According to r²SCAN, Bi4Co3MnO12 (P1) has a highest magnetic moment on any atom of 2.64 μ_B, a saturation magnetic polarisation Js of 0.00 T, an absolute DOS spin polarization at EF of 100 % and an energy of the lowest non-ferromagnetic order relative to the ferromagnetic state of -118 meV per magnetic atom. According to r2SCAN+U+rVV10, FeCr2Br6 (Pnnm) has a calculated smallest direct band-gap energy Eg,dir of 1.41 eV. At the GW (G0W0 from r2SCAN) level, pyrophyllite (AlSi2O5(OH)) (P-1) (start: r²SCAN) shows a calculated electronic band gap of 9.43 eV. At the r²SCAN level, Au3Zn (P4/mbm) (remark: metallic, and in good metals electrons carry most of the heat) shows a mean sound velocity (Debye average) of 1.22 km/s, a fastest elastic wave speed in any crystal direction of 3.57 km/s, a min. single-crystal sound speed (all directions) of 0.86 km/s, a polycrystalline acoustic impedance of 51.5 MRayl and a Cahill–Watson–Pohl κL,min at T = 300 K of 0.44 W/(m K).